DFT results

Formula; Case; Functional; Remark; ε(+1/0) − E_VBM for the lowest-energy orientation under [100] uniaxial stress at -1% strain [eV]; ε(+1/0) − E_VBM for the lowest-energy orientation under [100] uniaxial stress at +1% strain [eV]
rhombohedral lanthanum aluminate; substitutional Ca on the La site next to a H interstitial, global-minimum configuration found for each charge state; HSE06; "rough, as the host's stress is far from linear; the supercell may bias an open shell's anisotropy; it may have changed its form; not checked against measurements"; 0.073; 0.156